Calculated properties

| Crystal | Symmetry | Method | States at the Fermi level [per eV per atom] |
|---|---|---|---|
| SrMgIn2 | Cmcm | r²SCAN | 0.40 |